CClP in I4mm, at 1.5 GPa | HSE06+D3 | mean electron effective mass 0.84 electron masses
Zn4MgS3Se2 in I-4m2, on the lattice of CdZn4S3Se2 | DFT (r2SCAN) | mean electron effective mass 0.18 electron masses
Zn3Se2Te in I-4m2, +2% uniaxial strain along [100] | DFT (PBEsol) | mean electron effective mass 0.08 electron masses
high-temperature hexagonal barium monoaluminate, +2.4% uniaxial strain along [0001], other dimensions held | hybrid DFT (HSE06) | mean electron effective mass 0.44 electron masses
ordered Ga0.5Al0.5N in Cm, +1.5% biaxial strain in the (100) plane, other dimensions held | AM05 | mean electron effective mass 0.24 electron masses
Zn2BePbS4 in P3m1 | DFT (LDA) (remark: doubtful: the gap is so narrow that the bands may be inverted) | mean electron effective mass 1.16 electron masses
C7H6N2 in P21, at 0.5 GPa | r²SCAN+D3(BJ) | mean electron effective mass 2.76 electron masses
AlFeNaH6 in P312, +1.5% biaxial strain in the (0001) plane, other dimensions held | TASK | mean electron effective mass 1.17 electron masses
MnPbNa2P2O8 in P-3m1 | HLE16 | mean electron effective mass 1.88 electron masses
FeCs2Se2 in Ibam | DFT (PBEsol) | mean electron effective mass 1.14 electron masses
BiAlO3 in C2/m, -1% biaxial strain in the (001) plane | DFT (r2SCAN) | mean electron effective mass 0.72 electron masses
SrHOCl in P63mc, +2.25% biaxial strain in the (11-20) plane, other dimensions held | DFT (PBEsol) | mean electron effective mass 0.40 electron masses